Computed values

zincblende Ge$_{0.5}$Si$_{0.5}$, Cu substitutional on Ge (Cu$_{\mathrm{Ge}}$) / DD-RSH-CAM / minimum Cu–Si interatomic distance in charge state -1 2.25 Å / Cu dopant offset from the lattice site at q = -1 0.04 Å / minimum Cu–Si interatomic distance in charge state -2 2.24 Å / Cu dopant offset from the lattice site at q = -2 0.01 Å